Formula & Space group & System & Functional & Remark & Result \\
\hline
Ti4CoSn & P4/mcc & (101) surface, 4.0 Å film & LDA & - & density of states within about 0.2 eV of the Fermi level 1.558 states/eV per atom \\
Fe2PdNi6 & C2/m & - & LDA & doubtful: it includes the strain energy of another functional's geometry & energy of formation -0.01 eV/atom \\
corundum-type gallium sesquioxide & - & point defect Nb$_\text{Ga}$, substitution level 1/16 & SCAN+rVV10 & - & net spin moment of the cell 1.925 μB; largest spin moment on one atom 1.437 μB \\
La2Zn7Ga & P-4m2 & neutral Zn vacancy (site 3 of 5), 30-atom cell, from the pure elements & SevenNet-0 (machine-learned potential) & - & defect formation energy 0.64 eV \\
cubic Al1 Cr3 & #223 & point defect In$_\text{Al}$, 25% In-doped & PBEsol & - & density of states within about 0.4 eV of the Fermi level 0.715 states/eV per atom \\
tetragonal Ga4 Ir3 Pt1 & #123 & point defect Ga$_\text{Ir}^{×}$ (next to 8 Ga, 5 Ir and 1 Pt), 32-atom host supercell & PBEsol & - & density of states within about 0.4 eV of the Fermi level 0.312 states/eV per atom \\
rhombohedral Ba1 Cu1 Ir1 Ni1 & #160 & (11$\bar{2}$0) slab, thickness t = 6.3 Å & r2SCAN & doubtful: it includes the strain energy of another functional's geometry & surface energy 1.43 J/m2 \\
L12 titanium trialuminide & #221 & point defect Co$_\text{Ti}$, substitution level 1/8 & PBEsol & - & substitution energy 1.14 eV \\
tetragonal Mg1 Mn1 Sn1 & #129 & point defect Pb$_\text{Sn}$, substitution level 1/8 & r2SCAN & - & density of states within about 0.4 eV of the Fermi level 0.427 states/eV per atom; spin polarisation near the Fermi level -28.71 %; net spin moment of the cell 31.05 μB; largest spin moment on one atom 4.091 μB \\
rhombohedral ordered MgSe$_{0.25}$Te$_{0.75}$ & #160 & point defect Br$_\text{Se}$, substitution level 1/4 & HSE06 & - & calculated gap between filled and empty levels 0.000 eV \\
BaPt2P & I41/amd & As substituting for P, 1 in 8 & PBEsol & - & density of states within about 0.4 eV of the Fermi level 0.382 states/eV per atom \\
1T-HfTe2 & P-3m1 & - & r²SCAN+rVV10 & doubtful & density of states within about 0.4 eV of the Fermi level 0.181 states/eV per atom \\
Au5 Cu1 & - & (010)-cut slab, ~8 Å thick ({11-20} of the parent hexagonal lattice), outermost Au replaced by Li & HSE06 & - & calculated band gap 0.00 eV \\
AlGa3Te10 & P1 & - & HSE06+D3 & - & calculated band gap 0.97 eV \\
rhombohedral Ba2 Bi1 Ca1 O6 & #148 & - & HSE06 & - & calculated band gap 0.00 eV \\
monoclinic ordered TaSe$_{0.75}$S$_{1.25}$ & #8 & - & r²SCAN+D3(BJ) & - & volume 20.8 Å³/atom \\
Pd3Sb2 & Ibam & (010) surface, 10.9 Å film & PBEsol & - & density of states within about 0.2 eV of the Fermi level 0.483 states/eV per atom \\
rhombohedral Al4 Cu1 Ni2 & #160 & (11$\bar{2}$0) slab, thickness t = 5.5 Å & vdW-DF2 & doubtful: it includes the strain energy of another functional's geometry & surface energy 0.85 J/m2 \\
triclinic Mg3 N8 Si4 Zn1 & #1 & point defect O$_\text{N}$ (site 2 of 8), 12.5% O-doped & r2SCAN & - & lattice constant a 4.991 Å; lattice constant b 5.278 Å; lattice constant c 6.557 Å; mean distance from the doped site to its 2 nearest neighbours 1.720 Å; change in volume per atom 2.687 % \\
La3Zn2 & I4/mmm & (101) surface, 11.0 Å film & PET-MAD-S 1.6 (machine-learned potential) & - & surface energy 0.90 J/m2 \\
monoclinic Al4 W1 & #8 & point defect In$_\text{Al}$ (site 2 of 7), substitution level 1/24 & PBEsol & - & substitution energy 0.96 eV \\
orthorhombic B1 In3 P4 & #25 & - & r²SCAN+D3(BJ) & - & mean electron mass 0.30 m_e \\
Y4CSeS2 & P2/m & Br substituting for S (site 2 of 2), 1 in 8 & LDA & - & density of states within about 0.4 eV of the Fermi level 0.304 states/eV per atom \\
LaZn3Si & I4mm & - & PBEsol & - & density of states within about 0.4 eV of the Fermi level 0.298 states/eV per atom \\